formula, space group, system, functional, ΔEf [eV]
PtCoIr₂, R3m, "v_Ir× (next to 9 Ir and 3 Pt), 36-atom cell, from the pure elements", MACE-MPA-0 (machine-learned potential), 1.54